Computed values

- Si-O bond breaking by acid hydrolysis (H3O⁺, aqueous) in the Si(OSiH3)(OH)2-OSiH3 cluster model of SiO2, 4 further explicit waters, etchant at 1 mol/L, associative path: ωB97M-V/SMD//B3LYP-D4 (remark: this method missed its lab check; probably too high, as the hydronium must stay beside the bond) Gibbs energy change ΔG for forming the prereaction complex from the separated reactants at 25 °C 24.0 kJ mol⁻¹, free energy of intermediate 1 (adduct) at 25 °C with respect to the separated reactants 72.2 kJ mol⁻¹, Gibbs free energy change from the separated reactants to the second intermediate, an adduct, at 25 °C 77.2 kJ mol⁻¹, ΔG(INT3, adduct) vs. separated reactants at 25 °C 83.5 kJ mol⁻¹, ΔGPC relative to isolated reactants (T = 25 °C) 46.1 kJ mol⁻¹
- rearranged amorphous SiO2 with F, one impact of a neutral 50 eV Ar atom, incident at 30° from the normal, on a line that passes 1.22 Å from F at the top and 0.88 Å from O 3.1 Å below the top, slab at 0 K, at the moment of the greatest force on the projectile: PBEsol on r2SCAN geometries (remark: not checked against measurements; one trajectory, not a mean; a learned potential made the glass) E_pot relative to the resting slab plus the isolated projectile 20.54 eV
- gas-phase ligand exchange Co(Me-amd)2 + SiH2Cl2 → Co(Me-amd)Cl + SiH2ClN(C(CH3)(NCH3))(CH3), Me-amd: N,N'-dimethylacetamidinate: PBE0-D3(BJ)//ωB97X-D3(BJ) (remark: not checked against measurements; DFT didn't confirm the whole path) quartet-path TS enthalpy at 298 K, elementary step 2 of 2, from separated reactants -36.1 kJ mol⁻¹
- W in Pm-3n, B trapped at a vacancy, the lowest of the inequivalent W sites: PBEsol on rescaled r2SCAN geometries (remark: not checked against measurements) base-10 logarithm of the number of vacancies per host atom needed to bind half of the boron atoms at 100 °C -45.1, base-10 logarithm of the number of vacancies per host atom needed to bind half of the boron atoms at 400 °C -25.0, base-10 logarithm of the number of vacancies per host atom needed to bind half of the boron atoms at 800 °C -15.8
- Al3InAs4 in P-43m, As-site Sn (Sn_As), an ordered alloy: r2SCAN with HSE06 band edges + a polaron self-interaction correction (remark: may be too deep; a charge may not be stable; this method missed its lab check) acceptor level (0/-1) above Ev 0.77 eV, acceptor level (0/-1) below Ec 1.38 eV
- formation of SiCH3* and an adsorbed iodine atom from SiICH3* on silicon-terminated C49-type TiSi2(021) (Miller indices for a < c < b): RPBE//rev-vdW-DF2 (remark: only an estimate, as no saddle converged) forward barrier Ea,fwd, referenced to the adsorbed reactant 0.40 eV
- reaction SiHCl3* → SiHCl2* + Cl* on Si-terminated tetragonal WSi2(112) precovered with 9.6 CO per nm², 1.24 nm² cell: harmonic transition-state theory on optB88-vdW//rev-vdW-DF2 (remark: the same calculation in rev-vdW-DF2 missed its lab check on clean surfaces' barriers; the layer has a lower arrangement that the search missed; the surface itself rearranges; counts from the reactant's rearranged layer; the top may be too high, as its layer is in a higher form than the reactant's; the search may have missed a lower arrangement of the layer; may include a further rebuilding of the surface; the layer is metastable) log10 of the reactive sticking coefficient at 300 °C, neglecting site blocking by the layer -8.5
- amorphous In-Ga-O with In:Ga = 3:1, In atom (bonded to 6 O at 2.05 to 2.31 Å), defect-free, quenched sample 7: DFT-r2SCAN (remark: such values missed their lab check, which had only other elements; a learned potential made the glass) ¹¹⁵In nuclear quadrupole coupling constant (C_Q) 262 MHz, EFG asymmetry parameter η 0.44